DFT results

Compound, Space group, Case, Method, Remark, Result
reaction Cu(iPr-amd)* → Cu(CH3CH(CH2)NC(CH3)NCH(CH3)CH3)* + H* on Al-terminated θ-CuAl2(001) precovered with 21.9 Cu per nm², -, "1.83 nm² cell, iPr-amd: N,N'-diisopropylacetamidinate", optB88-vdW//rev-vdW-DF2, "the same calculation in rev-vdW-DF2 missed its lab check on clean surfaces' barriers; the surface itself rearranges; the layer rearranges into a lower form than its reference; counts from the reactant's rearranged layer; the top may be too high, as its layer is in a higher form than the reactant's; the layer is metastable", activation energy from the adsorbed reactant 1.41 eV
parallel bilayer of PtSe2 on GaSe with its upper layer shifted 5/6 of the cell's long diagonal from AbbA AbC stacking, -, "sites lettered from the bottom, anions in capitals, strained to a common lattice, AbbA BcA is at 1/3", r2SCAN+rVV10, not checked against measurements, energy difference from the AbbA BcA-stacked bilayer 48.98 meV per unit cell; interlayer gap Δz between the interfacial atomic planes 3.594 Å; electrostatic potential jump from the vacuum below to the vacuum above -95.6 mV
Be12Co, No. 139, cell and coordinates from the r²SCAN meta-GGA, LAK + Boltzmann transport with a constant mean free path, not checked against measurements, "orbital contribution to the transverse MR ratio (3-axis avg., B·λ = 100 T·nm) 0.88 %; orbital contribution to the transverse MR ratio (3-axis avg., B·λ = 1000 T·nm) 25 %; orbital Δρ∥/ρ0 averaged over three axes at Bℓ = 100 T·nm 0.31 %; orbital Δρ∥/ρ0 averaged over three axes at Bℓ = 1000 T·nm 4.2 %"
C_S point defect in suspended monolayer 2H-MoS2, -, -, r2SCAN+rVV10 + SOC, such values missed their lab check, (0/-1) charge transition level above the VBM 1.25 eV; (0/-1) charge transition level below the CBM 0.48 eV; ε(0/-1) vs. vacuum -4.87 eV
(100) facet of HfF4, -, "reaction Hf* + NH3(g) → Hf(NH3)* at a top Hf atom (originally bonded to 6 F), surface area of 1.52 nm² per cell", rev-vdW-DF2//r2SCAN+rVV10, not checked against measurements, ligand uptake energy (negative = exothermic) -1.52 eV
"In-Ga-Zn oxide (amorphous, 2:2:1 metal atomic ratio)", -, "O atom (bonded to 2 In and 1 Ga at 1.87 to 2.09 Å), defect-free, melt-quenched sample 6", r2SCAN with semicore states, such values missed their lab check; a learned potential made the glass, ¹⁷O quadrupolar coupling constant C_Q 3.76 MHz
Co(0001) with 1 ML of H in fcc hollow sites, -, "reaction SiMe3(NMe2) → C5H14NSi* + H* (by C-H scission; SiMe3(NMe2) = (dimethylamino)trimethylsilane), A = 0.84 nm² per cell", rev-vdW-DF2//r2SCAN+rVV10, not checked against measurements; its electronic state is in doubt, reaction energy to the adsorbed products relative to the separated reactants (annealed surface) 1.00 eV
zinc blende GaN doped with 6.25% B on the cation sites, -, "unstressed, disorder represented by a single Ga45B3N48 quasirandom cell", DFT (PBEsol), not checked against measurements, cell parameter a 4.442 Å